{"compound": "amorphous MoO3 slab with a surface OH density of 4.1 per nm², modeling the native oxide on molybdenum", "system": "reaction O-H* + HfCl4 → O-HfCl3* + HCl at a full inhibitor layer of pyridine (bound by pyridine → C5H4N* + H*; 2.0 per nm²), less one molecule per cell,, 1.46 nm² cell", "method": "rev-vdW-DF2//r2SCAN+rVV10", "remark": "not checked against measurements; one patch of a glass that a learned potential made", "reaction energy (from the separated reactants to the separated products) [eV]": -0.81}
{"compound": "bare Ru(10-10) slab", "system": "reaction Hf(NMe2)4 → Hf(NMe2)3* + NMe2* (Hf(NMe2)4 = tetrakis(dimethylamido)hafnium) at a full inhibitor layer of (dimethylamino)trimethylsilane (bound by SiMe3(NMe2) → SiC5H14N* + ½ H2; 2.2 per nm²), 0.92 nm² cell", "method": "optB88-vdW//r2SCAN+rVV10", "remark": "not checked against measurements; its electronic state is in doubt; r2SCAN+rVV10's magnetism here may be an artefact; the inhibitors move aside, over an unknown barrier", "reaction energy (from the separated reactants to the adsorbed products) [eV]": 0.76}
{"compound": "amorphous SiO2 film surface with an areal OH density of 4.1/nm²", "system": "reaction O-[C5H10F3Si]* + MoO2Cl2 → O-MoOCl2(O[C5H10F3Si])* at a full inhibitor layer of (dimethylamino)dimethyl(3,3,3-trifluoropropyl)silane (bound by SiMe2(C2H4CF3)(NMe2) + H* → SiC5H10F3* + C2H7N; 2.1 per nm²), 1.45 nm² cell", "method": "HSE06-D3(BJ)//r2SCAN+rVV10", "remark": "not checked against measurements; one patch of a glass that a learned potential made; the slab has a lower form", "reaction energy (from the separated reactants to the adsorbed products) [eV]": -0.27}
{"compound": "bare Co(0001)", "system": "reaction C6H9* + H2 → hexyne + H* at a full inhibitor layer of 3-hexyne (bound by hexyne → C6H9* + ½ H2; 3.4 per nm²), 1.47 nm² cell", "method": "rev-vdW-DF2//r2SCAN+rVV10", "remark": "r2SCAN+rVV10 missed its lab check on layers' densities and losses", "reaction energy (from the separated reactants to the adsorbed products) [eV]": -0.78, "reaction energy (from the separated reactants to the separated products) [eV]": 0.93, "reaction energy (from the separated reactants to the separated products, with the surface annealed) [eV]": 0.87, "desorption energy of the gaseous product [eV]": 1.71}
{"compound": "Mo(110)-(2×1)-O (0.5 ML, threefold hollow sites)", "system": "reaction Ru(tmm)(CO)3 → Ru(CO)3* + tmm* (Ru(tmm)(CO)3 = tricarbonyl(trimethylenemethane)ruthenium), 1.12 nm² cell", "method": "rev-vdW-DF2//r2SCAN+rVV10", "remark": "not checked against measurements", "reaction energy (from the separated reactants to the adsorbed products, with the surface annealed) [eV]": -0.83}
{"compound": "bare W(110) slab", "system": "reaction Mo(cht)(CO)3 → C10H7MoO3* + H* (by C-H scission; Mo(cht)(CO)3 = tricarbonyl(cycloheptatriene)molybdenum) at a full inhibitor layer of butanal (bound by butanal → C4H7O* + ½ H2; 4.0 per nm²), 1.48 nm² cell", "method": "rev-vdW-DF2//r2SCAN+rVV10", "remark": "not checked against measurements; a product has no bond to the surface, and might desorb", "reaction energy (from the separated reactants to the adsorbed products) [eV]": 0.00}
{"compound": "TiC (100), bare", "system": "reaction Mo(CO)6 → Mo(CO)5* + CO*, 1.21 nm² cell", "method": "RPBE//r2SCAN+rVV10", "remark": "not checked against measurements", "reaction energy (from the separated reactants to the adsorbed products, with the surface annealed) [eV]": 0.90}
{"compound": "bare cubic-phase TaN(100) with a distortion", "system": "reaction HfCpCl3 → C5H4Cl3Hf* + H* (by C-H scission, with the H going to the surface's N; HfCpCl3 = trichloro(cyclopentadienyl)hafnium), 1.54 nm² cell", "method": "rev-vdW-DF2//r2SCAN+rVV10", "remark": "not checked against measurements; a structure isn't fully relaxed; its electronic state is in doubt; the ideal slab's distortion is peculiar to this cell", "reaction energy (from the separated reactants to the adsorbed products, with the surface annealed) [eV]": -2.55}
{"compound": "hydroxyl-covered wurtzite ZnO(0001) (bridging OH coverage 5.6 nm⁻²)", "system": "reaction [C6H6N]* + MoO2Cl2 → Cl* + [C6H6N]MoO2Cl at a full inhibitor layer of aniline (bound by aniline + OH* → C6H6N* + H2O; 4.9 per nm²), 1.44 nm² cell", "method": "optB88-vdW//r2SCAN+rVV10", "remark": "not checked against measurements; in the adsorbed product the ligand only bridges to the surface; other bonds change too; the polar slab has an unscreened field", "reaction energy (from the separated reactants to the adsorbed products) [eV]": -0.32}
{"compound": "bare NiSi(010), in the setting Pnma, whose b is the shortest axis", "system": "reaction MoO2Cl2 → MoO2Cl* + Cl*, 1.13 nm² cell", "method": "optB88-vdW//r2SCAN+rVV10", "remark": "not checked against measurements; the slab has a lower form", "reaction energy (from the separated reactants to the adsorbed products) [eV]": -3.24}
{"compound": "TiN(111) + 1 ML O (next-layer N sites) + 1/3 ML H (on O)", "system": "reaction O-H* + Ru(cymene)(chd) → O-Ru(chd)(cymene·H)* (Ru(cymene)(chd) = (1,3-cyclohexadiene)(p-cymene)ruthenium), 0.93 nm² cell", "method": "optB88-vdW//r2SCAN+rVV10", "remark": "not checked against measurements", "reaction energy (from the separated reactants to the adsorbed products) [eV]": -0.49}
{"compound": "(0001) facet of hexagonal La2O3 bearing 10.0 hydroxyl (OH) groups per square nanometer", "system": "reaction O-H* + MoF6 → O-MoF5* + HF (with that O pulled off the surface in the product's settled form), 1.20 nm² cell", "method": "optB88-vdW//r2SCAN+rVV10", "remark": "not checked against measurements; the slab has a lower form; the surface has many forms, and lower ones may exist", "reaction energy (from the separated reactants to the separated products) [eV]": -2.12, "reaction energy (from the separated reactants to the separated products, with the surface annealed) [eV]": -2.25}
{"compound": "bare Pt(111) slab", "system": "reaction C2H3O2* + H2O → AcOH + OH* at a full inhibitor layer of acetic acid (bound by AcOH → C2H3O2* + ½ H2; 7.2 per nm²), 1.67 nm² cell", "method": "rev-vdW-DF2//r2SCAN+rVV10", "remark": "r2SCAN+rVV10 missed its lab check on layers' densities and losses", "reaction energy (from the separated reactants to the adsorbed products) [eV]": -0.27, "reaction energy (from the separated reactants to the separated products) [eV]": 0.76, "desorption energy of the gaseous product [eV]": 1.03}
{"compound": "chlorinated m-HfO2(-111) (2.3 terminal Cl/nm², 6.9 bridging Cl/nm²)", "system": "reaction Mo(CO)6 → Mo(CO)5* + CO, 1.31 nm² cell", "method": "optB88-vdW//r2SCAN+rVV10", "remark": "not checked against measurements; includes the strain of a crowded layer", "reaction energy (from the separated reactants to the adsorbed products) [eV]": 0.41, "reaction energy (from the separated reactants to the separated products) [eV]": 0.62, "desorption energy of the gaseous product [eV]": 0.22}
{"compound": "bare Cu(111) slab", "system": "reaction HfCp2Me2 → HfC11H13* + CH3* (HfCp2Me2 = bis(cyclopentadienyl)dimethylhafnium) at a full inhibitor layer of acetic acid (bound by AcOH → C2H3O2* + ½ H2; 6.7 per nm²), less one molecule per cell,, 1.48 nm² cell", "method": "r2SCAN+rVV10", "remark": "not checked against measurements; the inhibitors move aside, over an unknown barrier", "reaction energy (from the separated reactants to the adsorbed products) [eV]": -0.49}
{"compound": "model ruthenium native oxide, disordered RuO2 on Ru(0001), OH density 3.8 per nm²", "system": "reaction HfCpCl3 → Hf(C5H5)Cl2* + Cl* (HfCpCl3 = trichloro(cyclopentadienyl)hafnium), 1.57 nm² cell", "method": "r2SCAN+rVV10", "remark": "not checked against measurements; one patch of a glass that a learned potential made", "reaction energy (from the separated reactants to the adsorbed products, with the surface annealed) [eV]": -2.42}